{"compound": "bare TiN(100) versus amorphous Si3N4 with 4.3 NH2 and 4.3 NH per nm²", "system": "initial uptake of (2,4-dimethylpentadienyl)(ethylcyclopentadienyl)ruthenium after the inhibitor butanal (100 Pa; a full layer wherever it stays), precursor at 10 Pa", "method": "transition-state theory on r2SCAN+rVV10 (no better than guessing on published processes)", "remark": "this method missed its lab check on sticking probabilities; first steps on ideal surfaces, not a film's selectivity; one patch of a glass that a learned potential made; the limits are for a further step that takes 1 s or no time; the slab has a lower form; this approach missed its lab check on selectivity; uptake on Si3N4 may be too low; uptake on TiN(100) may be too low", "lower bound of log10 of the TiN(100)-to-Si₃N₄ uptake-rate ratio at 150 °C": -63.6, "upper bound on log10(r_TiN(100)/r_Si₃N₄) at 150 °C": -55.9}